First-principles data

Ta₄N₃ (space group I4/mmm), Fᵢ defect, lowest-energy site, F coordinated by 5 Ta and 3 N; DFT (r2SCAN); shortest F-Ta interatomic distance 2.03 Å; shortest F-N interatomic distance 2.56 Å; d(F–nearest ideal Ta site) 1.52 Å